When a Ca–Y defect pair (Ca_{Al}–Y_{Al}) in α-aluminum(III) oxide (charge 0, spin 1/2, about C1 symmetry, nucleus: O with 2 Al at 1.84 to 1.91 Å, 1 Y at 2.10 Å and 1 Ca at 2.23 Å, 2.26 Å from the atom with the most spin) is calculated with r²SCAN on HSE06 geometries (remark: in a test radical the isotropic part was over 25% off the all-electron value), the isotropic ¹⁷O hyperfine coupling a is -61.8 MHz and the axial ¹⁷O hyperfine coupling b (A∥ = a + 2b) is -44.9 MHz.

We ran HSE06 on a W–Zr defect pair (W_{Hf}–Zr_{Hf}) in baddeleyite-type hafnium(IV) oxide (charge +1, spin 1/2, about C1 symmetry, nucleus: O with 1 W at 1.91 Å and 2 Hf at 2.15 to 2.19 Å, 1.91 Å from the atom with the most spin) and found that its isotropic ¹⁷O hyperfine coupling a is 3.65 MHz, its axial ¹⁷O hyperfine coupling b (A∥ = a + 2b) is -6.00 MHz, its quadrupole coupling eQVzz/h of ¹⁷O is 2.68 MHz, its field-gradient asymmetry η is 0.83, its net spin on the atom (in its Voronoi cell) is 0.029 electrons and its net s spin on the atom (in its PAW sphere) is -0.001 electrons.